[vdW-DF-cx] HfSn3Se8 (No. 164) (remark: doubtful: it includes the strain energy of another functional's geometry): ΔHf = -0.60 eV/atom
[WC] Ga3AlSbP2N (No. 25): ΔHf = -0.35 eV/atom
[DFT-r2SCAN] Sc2GeSe4 (Fd-3m): ΔHf = -1.41 eV/atom
[DFT-HSE06] CaIrGe2 (R-3m): ΔHf = -0.55 eV/atom
[DFT-PBEsol] Pd3MgCu2 (No. 164): ΔHf = -0.18 eV/atom
[AM05] AgCu7 (No. 123): ΔHf = 0.04 eV/atom
[r2SCAN+SOC] Pb4Hg2Se5Te (P-3m1): ΔHf = -0.41 eV/atom
[r2SCAN+SOC] BaAuPb3 (No. 107): ΔHf = -0.49 eV/atom
[DFT-r2SCAN] BaPd2P4 (I4/mmm): ΔHf = -0.76 eV/atom
[PET-OMat-S (machine-learned potential)] Hf5Zr3S4 (Cm): ΔHf = -1.04 eV/atom
[PET-OMat-S (machine-learned potential)] Sc2RuFe (P4/mmm): ΔHf = -0.26 eV/atom
[DFT-PBEsol] Y2RuMg (P4/mmm): ΔHf = -0.25 eV/atom